DFT results

Q: What does r2SCAN ΔSCF on r2SCAN+rVV10 geometries give for a surface Ni atom (bonded to 4 Si, and to N of the adsorbate; 0.3 Å above the adsorbate-free surface's top heavy atom) beside intact adsorbed N2 on bare NiSi(010), in the setting Pnma, whose b is the shortest axis (coverage 0.89 per nm²) (remark: its lab check passed, but had no case like this; the thin slab distorts; the surface is metastable, as it has a lower form; its calibration, in a metal, may not carry over)?
A: The Ni 2p3/2 core-level binding energy (CLBE, Fermi-level reference, aligned to one measured peak) is 853.21 eV.

Task: estimate the PBEsol ΔSCF on r2SCAN+rVV10 geometries result for a surface Ni atom (bonded to 6 Al and 4 Ni, and to Si of the adsorbate; 0.1 Å below the adsorbate-free surface's top heavy atom; one of 2 alike) beside intact adsorbed SiF2 on bare (110) face of NiAl (coverage 1.08 per nm²) (remark: its lab check passed, but had no case like this).
Answer: Ni 2p3/2 core-level binding energy (CLBE, Fermi-level reference, aligned to one measured peak) 853.13 eV and Ni 2p3/2 binding energy shift relative to the substrate peak 0.26 eV